According to PBEsol, Cd2PbS3 [Cc, no. 9] (chemically ordered, P1) has an energy relative to the ordered Imm2 structure of -5.453 meV/atom.
According to LAK, Al3P2As [Cc, no. 9] (remark: doubtful: it includes the strain energy of another functional's geometry) has an energy relative to the ordered Imm2 structure of -0.339 meV/atom.
According to MS2, AlGa2N3 [Cc, no. 9] (remark: doubtful: it includes the strain energy of another functional's geometry) has an energy relative to the ordered Imm2 structure of -0.551 meV/atom.
At the LDA (VWN) level, Pb3S2Se [Cmcm, no. 63] (remark: doubtful: it includes the strain energy of another functional's geometry) shows an energy relative to the ordered Imm2 structure of -1.593 meV/atom.
At the r2SCAN level, TaZrAlC3 [C2/m, no. 12] (remark: doubtful: it includes the strain energy of another functional's geometry) shows an energy relative to the ordered Imm2 structure of 10.12 meV/atom.
According to LAK, Sc2GaAl2Sb5 [Cc] (remark: doubtful: it includes the strain energy of another functional's geometry) has an energy relative to the ordered Imm2 structure of 2.528 meV/atom.
According to rigid-ion Morse (force field), Zn2MgO3 [Cm, no. 8] has an energy relative to the ordered Imm2 structure of 0.563 meV/atom.
At the Stillinger-Weber (force field) level, Cd3SSe2 [Cc, no. 9] shows an energy relative to the ordered Imm2 structure of -0.125 meV/atom.